GGA-PBEsol run on CaPd2AgZn2 (P-3m1) finished: elastic constant C33 = 66.24 GPa, elastic constant C44 = 25.66 GPa, Poisson's ratio (Hill average) = 0.332, longitudinal speed of sound in a polycrystal = 3.817 km/s, transverse speed of sound in a polycrystal = 1.912 km/s, elastic Debye temperature = 245.2 K
PET-MAD-S 1.6 (machine-learned potential) run on Li2CdSiSe2STe (Cm) finished: transverse speed of sound in a polycrystal = 2.048 km/s, elastic Debye temperature = 234.9 K
GGA-PBEsol run on Rb2MnF5Br (I4mm) (remark: without LO-TO splitting) finished: highest zone-center phonon frequency = 601 cm⁻¹
r²SCAN run on MgZn4SeTe4 (Imm2), -2.4% uniaxial strain along [001] finished: longest distance from Zn to its first shell of neighbours = 2.642 Å, mean transverse strain = 0.895 %